PBE gives LiPtSc$_2$ (space group Fm$\bar{3}$m) (same cell size and shape as Sc$_2$PtGa) a lowest optical phonon at the zone centre (negative if imaginary) of 122.0 cm⁻¹.
SevenNet-0 (machine-learned potential) predicts that YScTa2O8 (space group P2) (+1.5% biaxial strain in the (001) plane) has an energy relative to the unstrained cell of 4.122 meV/atom and a mean in-plane stress, positive in tension of 3.433 GPa.